DFT results

Within r²SCAN, an In atom (neighbours O at 2.03, 2.04, 2.20 and 2.22 Å; nearest metal In at 3.27 Å; 2.3 Å from the defect) at an O vacancy (charge +2; the missing O was bonded to 3 In; nearest metals In at 2.2 Å, In at 2.3 Å, In at 2.6 Å, Ga at 3.3 Å and Zn at 3.7 Å) in amorphous InGaZnO4 with a low mass density of 4.75 g cm⁻³ (remark: such values missed their lab check, which had only other elements; a learned potential made the glass; includes a lasting rearrangement of the glass) is found to have a ¹¹⁵In quadrupolar coupling constant C_Q of -434 MHz and a quadrupolar asymmetry parameter ηQ of 0.56.